Simulation summary

## ZnMn3NbHf [P6_3mc, No. 186], (10-11) surface
r2SCAN meta-GGA results
surface energy: 2.21 J m⁻²

## RuO3 [P2_1/c, No. 14]
HSE06+D3 results
maximum local magnetic moment: 0.42 Bohr magnetons
saturation magnetic polarisation Js: 0.00 T

## MoGaO2 [C2/m, No. 12]
r2SCAN meta-GGA results
net magnetization: 0.00 Bohr magnetons per atom

## ScCu3O6 [P2_1/c, No. 14]
r2SCAN meta-GGA results
average volume per atom: 9.9 Å³/atom

## MgInN [P-3m1]
r2SCAN meta-GGA results
formation energy from the elements: -0.40 eV/atom

## Mn2TiScGe2 [P-62m, No. 189], double counting: fixed, bands: r2scan, kelvin: 600
r2SCAN+DMFT at 600 K with a fixed double counting results
DMFT magnetic-ion character of the band-edge states (lesser of the two edge values, 0 if there is no gap or a broad band defines it): 0.00 %

## Be4LiN3 [P3m1, No. 156]
r2SCAN meta-GGA results
mass density: 2.43 g/cm³
formation energy with respect to competing phases: 38 meV per atom
atomization energy per atom: 4.99 eV/atom

## AlSi3C3N [P3m1], (11-20) surface
r2SCAN meta-GGA results
surface energy: 2.89 J m⁻²

## BeMgTe2 [P3m1, No. 156]
r2SCAN+rVV10 results
formation energy from the elements: -0.70 eV/atom

## VNbF6 [P-1, No. 2]
r2SCAN+U results
theoretical Eg^dir: 0.60 eV

## Ir5Ta2Si [P4/mmm, No. 123]
r2SCAN meta-GGA results
formation energy from the elements: -0.64 eV/atom

## TiO2 [C2/c, No. 15]
r2SCAN meta-GGA results
mass density: 3.15 g/cm³
formation energy with respect to competing phases: 104 meV per atom
atomization energy per atom: 6.68 eV/atom
experimental value: TiO2 (phase not stated): cohesive energy 1916 kJ/mol, or 6.6193 eV per atom (atomization enthalpy from thermochemical formation enthalpies); TiO2 (rutile, P42/mnm): density 4.2 g/cm³ (specific gravity)

## NiCuSi2 [Cmm2]
r2SCAN meta-GGA results
theoretical E_gap: 0.00 eV

## PtCoBaO4 [R3, No. 146]
r2SCAN+U results
maximum local magnetic moment: 2.47 Bohr magnetons
saturation magnetic polarisation Js: 0.04 T
energy gain of the FM state over the most stable alternative spin configuration: -47 meV per magnetic atom

## Mo2Sr2N5 [Pmm2, No. 25]
r2SCAN meta-GGA results
net magnetization: 0.00 Bohr magnetons per atom

## Cr3Cu2S5 [P6/mmm, No. 191]
r2SCAN meta-GGA results
maximum local magnetic moment: 2.87 Bohr magnetons
saturation magnetic polarisation Js: 0.00 T
absolute value of the spin polarization at EF: 0.00 %
energy gain of the FM state over the most stable alternative spin configuration: -80.2 meV per magnetic atom

## TiPd2TlO5 [P3m1, No. 156]
r2SCAN meta-GGA results
formation energy from the elements: -1.48 eV/atom

## MoCuO4-III, (010) surface
r2SCAN meta-GGA results
surface energy: 0.37 J m⁻²

## RhMn2Si [I-4m2, No. 119]
r2SCAN meta-GGA results
average volume per atom: 13.2 Å³/atom

## YSc3Fe6Si2 [P3m1], double counting: fixed, bands: pbesol, kelvin: 600
PBEsol+DMFT at 600 K with a fixed double counting, paramagnetic results
theoretical paramagnetic-phase band gap from dynamical mean-field theory: 0.0 eV
effective mass enhancement from dynamical mean-field theory: 2.81
DMFT electronic specific heat coefficient per formula unit: 248.8 mJ/(mol K²)
largest long-lived local moment along one axis in paramagnetic DMFT: 1.20 Bohr magnetons
largest instantaneous local magnetic moment along one axis from DMFT: 2.09 Bohr magnetons

## Ga4MnCo3Sr8As4O12 [P-42m, No. 111]
r2SCAN meta-GGA results
theoretical E_gap: 0.00 eV

## MoRuAu2O6 [P-1, No. 2]
r2SCAN meta-GGA results
average volume per atom: 12.9 Å³/atom

## HgPbO3 [R-3c, No. 167]
r2SCAN meta-GGA results
mass density: 10.75 g/cm³
formation energy with respect to competing phases: 34 meV per atom
atomization energy per atom: 3.07 eV/atom
DOS at the Fermi level: 0.05 per eV per atom

## Ni2Tl2O7 [Fd-3m, No. 227]
r2SCAN meta-GGA results
net magnetization: 0.00 Bohr magnetons per atom